L10 NiPt (space group P4/mmm), elements: metals; r2SCAN; minimum site-exchange energy of two unlike atoms: 0.58 eV
TiTa₃S₆ (space group P6₃22); HSE06; calculated energy gap: 0.2 eV
Rh₅In₄Al (space group Cmmm); r2SCAN+rVV10; net magnetization: 0.0 μB per atom
NiCu₂In₅Sn (space group P4/mbm); r2SCAN; ρ: 8.47 g/cc; energy relative to the most stable decomposition products: 71 meV/atom; cohesion energy: 3.12 eV/atom; electronic DOS g(EF): 0.36 per eV per atom
B2 TiTc; PBEsol; ΔEf: -0.5 eV/atom
La7Nb16N32 (space group Pm); r2SCAN; ΔEf: -1.3 eV/atom
Sr3CuO2(O2)2 (space group P21/c), (100) surface; r2SCAN+U+rVV10; ionization potential: 4.5 eV
Y₄As₂Se₃ (space group C2/m); r2SCAN; ρ: 5.05 g/cc; energy relative to the most stable decomposition products: 72 meV/atom; cohesion energy: 5.27 eV/atom
Sm₅Ag₁₁In₄ (space group I4/m); r2SCAN; mean atomic volume: 22 Å^3/atom
PrIrGe (space group P4/nmm); r2SCAN (remark: with spin-orbit coupling); energy relative to the most stable decomposition products: 42 meV/atom
AgAu2TaSe4 (space group P-42m), (100) surface; r2SCAN+rVV10; surface energy σ: 0.4 J/m^2
Ca₂Mo₃O₈ (space group P6₃mc); r2SCAN; ρ: 5.04 g/cc; energy relative to the most stable decomposition products: 35 meV/atom; cohesion energy: 5.88 eV/atom
CsCrTe (space group P4/nmm); r2SCAN+rVV10; calculated smallest valence-to-conduction band separation at the same k-point: 0.63 eV
ZrOSe (0001) (space group R-3m); r2SCAN+rVV10; surface energy σ: 0.2 J/m^2
MgBe₄Se₂S₃ (space group Imm2); derived from a search for surface states (r2SCAN+rVV10) (remark: may differ on a face or cut of like energy); surface-to-bulk band gap ratio (semilocal DFT): 97 %
La₃Ni₄ (space group R-3); r2SCAN; ρ: 7.58 g/cc; energy relative to the most stable decomposition products: 56 meV/atom; cohesion energy: 4.56 eV/atom; electronic DOS g(EF): 0.66 per eV per atom
TiHgGa2 (space group P4/mmm), (111) surface; r2SCAN; surface energy σ: 0.7 J/m^2
Ti₃W₄C₇ (space group P6₃/mmc); r2SCAN; mean atomic volume: 10 Å^3/atom
BaSr₃O₄ (210) (space group Pm-3m); r2SCAN; surface energy σ: 0.8 J/m^2
BaLuGaO₄ (space group Pnma); r2SCAN+U ΔSCF, scaled to measurement; estimated energy of the first Ce³⁺ 4f–5d absorption band: 2.68 eV
Ba2Mg14Pt8Cu21 (space group R3m); r2SCAN; ΔEf: -0.4 eV/atom
thallium metavanadate (space group Pc); r2SCAN; calculated smallest valence-to-conduction band separation at the same k-point: 2.41 eV
polonium dioxide (space group Fm-3m); r2SCAN+rVV10; ρ: 9.95 g/cc; cohesion energy: 3.82 eV/atom [lab value: density = 8.9 g/cm³]
A15 V₃Pt (321) (space group Pm-3n); r2SCAN; surface energy σ: 2.8 J/m^2
B6As (space group R-3m); r2SCAN; ΔEf: -0.2 eV/atom
TiRhAs (space group Pnma), compare: structure; LDA against the same structure relaxed again; LDA energy above the lower-energy polymorph in the trial report: -28 meV/atom
Zn₄TiW₃O₁₂ (space group Cm); DD-RSH-CAM with spin-orbit coupling; calculated Eg^dir − Eg (DD-RSH-CAM): 0.07 eV
Sr₂MnGe₃(PO₄)₆ (space group P-1), compare: mixture; LDA; volume in the local-density approximation: 11.51 Å^3/atom; E_f (LDA): -2.505 eV/atom; maximum local magnetic moment (LDA): 4.11 Bohr magnetons
HZO (space group P-1); HSE06; calculated smallest valence-to-conduction band separation at the same k-point: 6.12 eV
zinc gallium selenide (space group C2); r2SCAN+rVV10; net magnetization: 0.0 μB per atom
La3Cr2N6 (space group I4/mmm), compare: mixture; LDA; volume in the local-density approximation: 12.73 Å^3/atom; E_f (LDA): -1.362 eV/atom; maximum local magnetic moment (LDA): 0.40 Bohr magnetons
Ba11BiCu6W6O36 (space group P1); r2SCAN+U; mean atomic volume: 14 Å^3/atom